hexagonal NiCuSi (space group P6_3/mmc) by r2SCAN => shear modulus 60 GPa, E 163 GPa
HfTeS (space group P-3m1) by anisotropic Eliashberg theory in PBEsol (remark: relaxed again to a volume 9% smaller than its try's) => Tc obtained by solving the anisotropic Eliashberg equations 0.0 K
cubic HgSi3C3 (space group Pm-3n) by HSE06 => calculated smallest direct gap 2.45 eV
cubic LiTiAl6 (space group Fm-3m), spin-orbit: if heavy by isotropic Eliashberg theory in r2SCAN => Tc from the isotropic Eliashberg equations using r2SCAN with any SOC correction applied 0.0 K
zeta-V2O5 by r2SCAN => mass density 3.46 g cm⁻³, cohesive energy Ec 5.79 eV per atom; vs experimental value: V2O5 (Pmmn): cohesive energy 5.6292 eV per atom (0 K); V2O5 (orthorhombic, Pmmn): density 3.35 g/cm³ (theoretical density)
orthorhombic PaOsGe (space group Pnma) by r2SCAN => rms Fermi velocity 2.12 10⁵ m/s
rhombohedral Ga3Rh5O12 (space group R3), temperature: 300, mass of: Ga, mass: 102.9 by Boltzmann equation in r2SCAN, with Ga's mass set to 102.9 => directionally averaged κL at room temperature from the r2SCAN phonon BTE with one element's mass altered 21.64 W/m·K, phonon thermal conductivity κph in the highest-κ direction at room temperature, from the Boltzmann equation with r2SCAN and a modified mass for one element 21.81 W/m·K, lowest directional κL at room temperature (r2SCAN, phonon BTE, mass of one element altered) 21.56 W/m·K, lattice thermal conductivity anisotropy κ_max/κ_min at room temperature with one element's mass changed (BTE, r2SCAN) 1.01, direction-averaged κL at room temperature without isotope scattering (r2SCAN phonon BTE, modified atomic mass for one element) 21.82 W/m·K, r²SCAN BTE mode-averaged phonon linewidth normalized by frequency at room temperature with mass substitution on one element 0.83 %
TlPb2LaSnSe4S (space group R3m), (11-20) surface by r2SCAN => γ_surf 0.46 J m⁻²
orthorhombic Sc5As4S(010) surface (space group Immm) by r2SCAN => vacuum work function 3.74 eV
triclinic MgHg3As16 (space group P-1) by Boltzmann equation in r2SCAN => r2SCAN BTE coherent share of κ_lat at room temperature 25.15 %, κL anisotropy (max/min) at room temperature from the r²SCAN phonon BTE 1.36, r2SCAN BTE phonon thermal conductivity κph in the direction of poorest heat conduction at room temperature 0.47 W/m·K, mean relative phonon linewidth at room temperature (BTE, r2SCAN) 3.20 %, r2SCAN BTE lattice thermal conductivity at room temperature, averaged over x, y and z 0.56 W/m·K
trigonal Ga2Ge2SeS (space group P3m1) by HSE06 => calculated smallest direct gap 0.87 eV, bandgap calculated with spin–orbit coupling (SOC) 0.76 eV
HgAl2Te4 (space group I-4) by r2SCAN+rVV10 => formation enthalpy -0.46 eV per atom